Calculated properties

DFT-r2SCAN gives a (001) thin film of Al8FeRh2 (approximately 11 Å thick, indexed in the unit cell of the ordered structure) (remark: not the ground state; doubtful) a work function of 4.62 eV.
DFT-r2SCAN predicts that the (10-11) B2U surface in P6/mmm, hexagonal (11.0-Å-thick slab) has a density of states within about 0.2 eV of the Fermi level of 0.995 states/eV per atom.
r2SCAN+SOC gives a C_{N}^{0} center (site 1 of 2) in C3Ge2N3Zr8 in P-3m1, trigonal (48 atoms per supercell, pure elements as reference) (remark: doubtful: it includes the strain energy of another functional's geometry) a defect formation energy of 1.37 eV.
DFT-r2SCAN predicts that the (101) Ga4ScTi2 surface in I4/mmm, tetragonal (4.2-Å-thick slab) has a mean distance to the nearest neighbour of 2.634 Å, a distance between the film's outermost nuclei of 2.300 Å and a shortest distance between two atoms of 2.553 Å.
DFT-HSE06 predicts that a Vac_{Tl}^{0} center in Cl2KTl in P4/mmm, tetragonal (32 atoms per supercell, pure elements as reference) (remark: doubtful: it includes the strain energy of another functional's geometry) has a defect formation energy of 2.42 eV.
DFT-PBEsol predicts that Mn substituting for Cu in Cu2CoSnS4 in I-42m (1 in 8) (remark: doubtful: the moment doesn't fit the electron count, so bands are partly filled on this k-mesh) has a net spin moment of the cell of 4.533 μB and a largest spin moment on one atom of 3.844 μB.
r2SCAN+SOC predicts that the (100) C2CaRhRu surface in I-4m2, tetragonal (11.1-Å-thick slab) has a work function of 4.70 eV.
DFT-PBEsol gives a Hg_{Ga} center in AsCr6Ga in Pm-3, cubic (substituted fraction x = 1/4) a substitution energy of 2.69 eV.
DFT-r2SCAN gives the (100) CoPTe surface in Pmn2_1, orthorhombic (7.2-Å-thick slab) a surface energy of 1.06 J/m2.
DFT-PBEsol gives MoPd3Rh5 in Imm2, orthorhombic a volume of 14.0 Å³/atom.
r2SCAN+D3(BJ) gives a Vac_{S}^{0} center (site 7 of 7) in Hf2S7SeSn2 in Pm, monoclinic (calculated in a cell of 24 atoms) a mean outward shift of the defect site's first shell of neighbours of 0.071 Å and a largest shift of a host atom of 0.479 Å.
r2SCAN+D3(BJ)-ATM gives an O_{i}^{0} center in La4Pt in I4/m, tetragonal (25 atoms per supercell, pure elements as reference) a defect formation energy of -5.70 eV.
DFT-HSE06 predicts that the (001) BNi2 surface in Pnma, orthorhombic (6.2-Å-thick slab) has a density of states within about 0.2 eV of the Fermi level of 0.298 states/eV per atom.
TM gives a Hf_{V}^{0} center in Hf2NPtV in P4/mmm, tetragonal (30 atoms per supercell, pure elements as reference) (remark: doubtful: it includes the strain energy of another functional's geometry) a defect formation energy of 0.24 eV.
rMS-RPBEl predicts that a neutral P vacancy in In3PAs2 in P63mc (36-atom cell) (remark: doubtful) has a net spin moment of the cell of 0.334 μB and a largest spin moment on one atom of 0.035 μB.
r2SCAN+SOC predicts that a neutral In vacancy in YSc2InN in P4/mmm (30-atom cell, from the pure elements) has a defect formation energy of 4.13 eV.
DFT-HSE06 gives Sb substituting for Ge (site 2 of 2) in Co2Ge3O8 in C2/m (1 in 6) (remark: doubtful: the moment doesn't fit the electron count, so bands are partly filled on this k-mesh) a calculated widest gap near the Fermi level of 2.387 eV, a calculated gap between filled and empty levels of 0.000 eV, a net spin moment of the cell of 11.25 μB and a largest spin moment on one atom of 2.704 μB.
DFT (LDA) gives a Vac_{Si}^{0} center (site 2 of 7) in C8Si7Ti in Cm, monoclinic (32 atoms per supercell, pure elements as reference) (remark: doubtful: it includes the strain energy of another functional's geometry) a defect formation energy of 5.69 eV.
PET-OMAD-S (machine-learned potential) gives Ru17Zr in C2/m, monoclinic (near configuration) an interaction energy of the pair (negative for attraction) of 0.174 eV.
r2SCAN+rVV10 predicts that a Mn_{Pd} center in Cu6PdPt in P4/mmm, tetragonal (substituted fraction x = 1/4) has a density of states within about 0.4 eV of the Fermi level of 0.342 states/eV per atom, a spin polarisation near the Fermi level of -7.44 %, a net spin moment of the cell of 4.735 μB and a largest spin moment on one atom of 4.122 μB.
r2SCAN+rVV10 predicts that a Te_{Sb} center in Ge2S3Sb in P-1, triclinic (substituted fraction x = 1/6) has a density of states within about 0.4 eV of the Fermi level of 0.173 states/eV per atom.
MS1 gives the (010) AlNaSe2 surface in C2/c, monoclinic (13.2-Å-thick slab) a calculated band gap of 3.53 eV.
DFT-r2SCAN predicts that the (10-10) AgF surface in P6_3/mmc, hexagonal (7.9-Å-thick slab) has a surface energy of 0.44 J/m2.
DFT-HSE06 gives a (010) thin film of Pb3Se5Sn2 (~9 Å thick ({100} of the parent cubic lattice), outermost Sn replaced by Ge) an electron affinity of 3.76 eV.
r2SCAN+rVV10 gives the (10-10) GeNiPd surface in P-62m, hexagonal (5.4-Å-thick slab) a density of states within about 0.2 eV of the Fermi level of 0.469 states/eV per atom.
DFT-r2SCAN gives LaRuSn in C2/m a density of states within about 0.4 eV of the Fermi level of 0.461 states/eV per atom.
DFT-PBEsol predicts that a Na_{Ge} center (site 2 of 2) in α-Ge3N4 (substituted fraction x = 1/12) has a substitution energy of 6.52 eV.
DFT-HSE06 predicts that a Rh_{Nb} center in cubic Laves phase Co2Nb (substituted fraction x = 1/8) (remark: doubtful: the cells may be in different spin or electronic states, so their differences needn't come from the stated change) has a substitution energy of -13.45 eV.
DFT-r2SCAN gives P substituting for S (site 1 of 2) in Pb5S3Se2 in Fmmm (1 in 9) a calculated widest gap near the Fermi level of 0.512 eV and a calculated gap between filled and empty levels of 0.000 eV.
vdW-DF-C09 predicts that a neutral Sn vacancy (8-fold site) in CsRb3Cd2Sn2 in Pm (32-atom cell, from the pure elements) (remark: doubtful: it includes the strain energy of another functional's geometry) has a defect formation energy of 2.34 eV.
vdW-DF2 gives the (010) Ge3Se2Te surface in P2_1/m, monoclinic (10.1-Å-thick slab) an electron affinity of 4.58 eV.
DFT-r2SCAN gives In7GeN6As2 in P1 (close pair) (remark: doubtful) an interaction energy of the pair (negative for attraction) of -0.174 eV.